Simulation summary

r2SCAN+rVV10 on rev-vdW-DF2 geometries predicts that an ordered monolayer of the alcohol C18H38O (R-OH → RO* + H*, R = octadecyl, H* on a surface anion) on bare tetragonal SrTiO3(001), SrO-ended (remark: this kind of calculation missed its lab check) has a surface coverage giving the lowest energy per molecule, out of 3.3 and 4.95 of 3.30 molecules/nm².
ωB97M-V//ωB97X-D3(BJ) gives an intermediate of the gas-phase ligand exchange Ni(CH2CHCH2)Cp + BCl3 → NiCpCl + BCl2CH2CHCH2 (singlet, with both the old and the new bonds) (remark: not checked against measurements) a ΔH(298 K) relative to separated reactants of -70.0 kJ/mol.
r2SCAN molecular dynamics gives the recoil ejection of O from the surface of clean m-WO3(001) (outermost O atom with 1 O-W bond to the surface, 8.301 eV recoil along the outward surface normal, 1.08 nm² cell, 0 K, single trajectory) a peak restoring force on O of 8.26 eV/Å, an O rise at F_max of 0.44 Å, an ejection angle from the surface normal as the O clears the surface of 18 degrees, a surface-parallel component of the O kinetic energy at escape of 0.04 eV, a slab kinetic energy as the O atom clears the surface of 0.62 eV and a maximum atomic displacement in the slab as the O atom clears the surface of 0.49 Å.
optB88-vdW//rev-vdW-DF2 gives the reaction CH2CCH* → CH2CC* + H* on Al/Cu-terminated θ-CuAl2(101) (remark: not checked against measurements) a reaction energy with each species adsorbed separately of 0.45 eV.
r2SCAN+rVV10//rev-vdW-DF2 gives the reaction Ru(Me-amd)2(CO)2* → Ru(CH3NC(CH3)NCH2)(Me-amd)(CO)2* + H* on Al-terminated RuAl(100) precovered with 1.9 CH3CH(CH2)CH3 per nm² (1.61 nm² cell, Me-amd: N,N'-dimethylacetamidinate) (remark: the same calculation in rev-vdW-DF2 missed its lab check on clean surfaces' barriers) an ETS − EIS, with the adsorbed reactant as initial state of 1.22 eV.
LC-ωPBE-D3(BJ)/SMD//B3LYP-D4 predicts that the aqueous oxidation of the Si-Sb bond of SiH2(OH)-SbH2 (a cluster model of antimony-doped silicon) by H2O2 with NH3 (3 further explicit waters, etchant at 1 mol/L, its parts already together, multistep oxidation) (remark: this method missed its lab check) has a free energy of the pre-reaction complex with respect to the isolated reactants at 25 °C of 19.1 kJ/mol, a ΔG‡(TS1) vs. separated reactants (Si–O formation, 25 °C) of 50.5 kJ/mol, a ΔG(INT1, adduct) at 25 °C relative to separated reactants of 36.0 kJ/mol, a ΔG(IM2) relative to isolated reactants (bond cleaved, new group on central atom, T = 25 °C) of 20.6 kJ/mol, a Gibbs energy of the third transition state relative to the separated reactants (Sb-O forms, O-O breaks and H transfer, 25 °C) of 42.7 kJ/mol and a Gibbs free energy of the product complex relative to the separated reactants at 25 °C of -410.8 kJ/mol.
r2SCAN+rVV10 gives an F atom (bonded to Si of the surface; F-surface Si 1.61 Å) of reacted CF4 (split into CF2 (on N) and 2 × F (on Si)) on bare (0001) face of beta-Si3N4 (surface coverage 0.67 nm⁻²) (remark: the surface is metastable, as it has a lower form; other products may be lower) a Δz above the uppermost heavy atom of the adsorbate-free surface of -0.5 Å.
LAK ΔSCF on r2SCAN geometries gives an O atom (neighbours Zn at 1.97 Å (which has 4 O), Ga at 1.99 Å (4 O), Zn at 2.02 Å (4 O), Zn at 2.03 Å (4 O); 3.78 Å from the defect) at an O vacancy with one H 4.0 Å away (charge -1; as H on metal; the missing O was bonded to 1 Ga and 2 Zn; the metals nearest to the vacant site are Zn at 1.4 Å, Zn at 1.7 Å, Ga at 2.1 Å, Ga at 3.1 Å and Zn at 3.2 Å) in a-GaZnO (Ga:Zn = 1:2) (remark: not checked against measurements; a learned potential made the glass; metals trap two of the electrons, and in HSE06 such forms are almost never as stable as charge +1; without the cell's charged background, about 0.2 eV higher per unit of positive charge) an O 1s core-level binding energy shift relative to the O average in the defect-free film of -0.05 eV.
rev-vdW-DF2//r2SCAN+rVV10 predicts that the reaction GeH4(g) + NH2* → NH(GeH3)* + H2(g) (exchange with a surface group; the two bonds swap partners) at a surface Ga atom on otherwise bare GaN(10-10) (H adsorbed on a neighbouring N atom, 1.32 nm² slab cell) (remark: not checked against measurements) has a ΔE_ads before reaction (negative if bound) of -0.43 eV, a reaction energy from separated reactants to separated products of -0.20 eV, a ΔE_rxn from the separated reactants to the adsorbed products, prior to desorption of -0.31 eV and a desorption energy of the gas-phase product of 0.11 eV.
ωB97M-V/C-PCM//B3LYP-D4 with no outer waters gives [Cu(H2O)6]²⁺ + C6H15NO3 = [Cu(C6H15NO3)(H2O)]²⁺ + 5 H2O (aqueous) (ligand, in any protonation state: triethanolamine) (remark: the same calculation in ωB97M-V/SMD missed its lab check; a structure keeps a stray imaginary mode) a log₁₀ K_bind (25 °C) of 12.4.
PBEsol on HSE06 geometries gives the Be_{B}–Be_{B} complex in h-BN in P63/mmc (at the measured lattice, charge 0, spin 1, about C1 symmetry, nucleus: N with 2 B at 1.46 to 1.47 Å and 1 Be at 1.65 Å, 2.71 Å from the atom with the most spin) an isotropic hyperfine parameter A_iso of ¹⁴N of 4.82 MHz, an axial part b of the ¹⁴N hyperfine interaction (A∥ = a_iso + 2b) of 9.78 MHz, an e²Qq/h (¹⁴N) of 3.10 MHz and a net spin within the atom's Voronoi cell of 0.397 electrons.
optB86b-vdW on r2SCAN geometries predicts that vacancy-mediated migration of Cd in trigonal vanadium nitride (V2N) in P-31m (V-site substitutional–vacancy pair, vacancy also on the V site) (remark: not checked against measurements) has a solute–vacancy binding enthalpy at 0 K (positive when the pair is bound) of 0.64 eV.
r2SCAN+rVV10 gives a shorted capacitor of wurtzite Al0.67Sc0.33N (0001) between Mo(110) electrodes (8 cation planes thick, ordered alloy with zigzag chains of the rarer cation, bcc Mo strained to fit the film, abrupt single-domain model, with Nb in place of the metal of the electrode's first plane at its top interface, polarized away from the top interface) (remark: not checked against measurements) a polarisation along the film normal at mid-thickness as a proportion of its bulk value of 104 %.
rev-vdW-DF2 with HSE06 band edges gives the point defect Cr_{Zn} in orthorhombic magnesium zinc oxide (MgZnO2) in Pmc21 (ordered alloy, elemental reference states for all atomic chemical potentials) (remark: an unsure finite-size correction; not checked against measurements) a ΔHf (EF = E_VBM + Eg/2) of -0.70 eV and a stable charge state q at midgap EF of 2 e.
PBEsol on HSE06 geometries predicts that the Se_{Si}–H_{i} complex in c-Si (charge 0, spin 1/2, about C3v symmetry, nucleus: Si with 1 H at 1.53 Å and 3 Si at 2.33 Å, 4.59 Å from the atom with the most spin) (remark: the cell is far too small for this state) has a net spin within the atom's Voronoi cell of 0.007 electrons.
TASK gives near-interface N vacancy in Si2N2O/Si(001) (interface 1, depth 1.4 Å into a-Si2N2O, 3 silicon neighbors) (remark: one site in one model; one charge is only metastable; includes a wider rearrangement of the stack; the same calculation in HSE06 missed its lab check) an Et − Ev (+1/-1), Si of 1.08 eV.